First-principles data

According to r²SCAN molecular dynamics, the recoil ejection of GeCl from the surface of initially bare Ge(100), with buckled dimers (p(2×2)), then modified (added Cl: 3.1 per nm²) (kick along the outward normal to the group GeCl as a whole, which has 3 Ge-Ge bonds to the surface and whose Ge lies 2.03 Å below the highest atom, 1.28 nm² cell at 0 K, one trajectory after a recoil of 6.1 eV) has a GeCl restoring force (t = 185.32 fs) of 0.56 eV/Å and a GeCl restoring force (t = 238.91 fs) of 0.27 eV/Å.